compound; space group; functional; interband ε2 at 3 eV; interband ε2 at 5 eV
tetragonal Cr₂Al; I4/mmm, no. 139; DFT-r2SCAN; 20; 8.9
tetragonal La₂TiRh₃As₄; P-4m2, no. 115; DFT-r2SCAN; 12; 9.7